Computed values

Within transition-state theory on rev-vdW-DF2//r²SCAN+rVV10, the reaction O-H* + Hf(NMe2)4 → O-Hf(NMe2)3* + HNMe2 (Hf(NMe2)4 = tetrakis(dimethylamido)hafnium) at a full inhibitor layer of butanethiol (bound by BuSH → C4H9S* + H*; 0.7 per nm²) on amorphous SiO₂ after drying, with exposed, strained Si and a free OH coverage of 1.4 per nm² (1.45 nm² surface unit cell, gas-phase pressure of 10 Pa) (remark: not checked against measurements; from a constrained structure, not a true saddle; one patch of a glass that a learned potential made; the slab has a lower form; with estimated vibrations) is found to have a kB T² d ln k/dT for the reaction from the adsorbed state at 250 °C of 0.94 eV, a log k (base 10, k in s⁻¹) for the surface reaction from the adsorbed state at 250 °C of 4.0, a log10(k_rev/s⁻¹) at 250 °C of 2.1 and a log10 of the reactive sticking probability at 250 °C of -4.3. The reaction Mo(C6H6)2 → Mo(C6H6)* + C6H6 at a full inhibitor layer of acetic acid (bound by AcOH + NH2* → C2H3O2* + NH3; 4.3 per nm²) on a-Si₃N₄ surface bearing 4.3 NH₂ groups and 4.3 NH groups per nm² (1.16 nm² surface unit cell, gas-phase pressure of 10 Pa) was studied in transition-state theory on rev-vdW-DF2//r²SCAN+rVV10 (remark: not checked against measurements; from a constrained structure, not a true saddle; its edge-sharing tetrahedra may be unusually reactive; one patch of a glass that a learned potential made; the slab has a lower form; the true top may be higher; with estimated vibrations), where its kB T² d ln k/dT for the reaction from the adsorbed state at 250 °C equals 1.33 eV and its log k (base 10, k in s⁻¹) for the surface reaction from the adsorbed state at 250 °C equals -0.6. Within transition-state theory on r²SCAN+rVV10, the reaction [C4H10O3P]H* + Hf(MeCp)2Me(OMe) → [C4H10O3P]Hf(MeCp)2(OMe)* + CH4 (Hf(MeCp)2Me(OMe) = methoxo(methyl)bis(methylcyclopentadienyl)hafnium) at a full inhibitor layer of butylphosphonic acid (bound by BuPO3H2 → PC4H10O3* + ½ H2; 5.7 per nm²) on bare ruthenium(0001) (1.57 nm² surface unit cell, gas-phase pressure of 10 Pa) (remark: not checked against measurements; from a constrained structure, not a true saddle; its electronic state is in doubt; the reference layer relaxed to a lower form; with estimated vibrations) is found to have a kB T² d ln k/dT for the reaction from the adsorbed state at 250 °C of 6.54 eV, a log10(A / s⁻¹) for the reaction from the adsorbed state at 250 °C of 10.5, a log k (base 10, k in s⁻¹) for the surface reaction from the adsorbed state at 250 °C of -52.6 and a log10 of the reactive sticking probability at 250 °C of -66.0. Within transition-state theory on optB88-vdW//r²SCAN+rVV10, the reaction O-H* + MoCp2H2 → O-MoH2(C5H5)* + CpH (MoCp2H2 = bis(cyclopentadienyl)dihydridomolybdenum) at a full inhibitor layer of acetylacetone (enol) (bound by Hacac + OH* → C5H7O2* + H2O; 3.6 per nm²), less one molecule per cell, on a-Al₂O₃ (7.2 OH/nm²) (1.11 nm² surface unit cell, gas-phase pressure of 10 Pa) (remark: not checked against measurements; an unconfirmed saddle; one patch of a glass that a learned potential made; the slab has a lower form; with estimated vibrations) is found to have a kB T² d ln k/dT for the reaction from the adsorbed state at 250 °C of 2.32 eV, a log k (base 10, k in s⁻¹) for the surface reaction from the adsorbed state at 250 °C of -10.1 and a log10 of the reactive sticking probability at 250 °C of -20.6.